Simulation summary

formula & space group & system & method & ΔE$_f$ [eV] \\
\hline
Sc$_5$Al$_3$N$_8$ & P$\bar{6}$m2 & neutral N-site vacancy (site 4 of 5), 48-atom cell, chemical potentials of the pure elements & GGA-PBEsol & 3.6 \\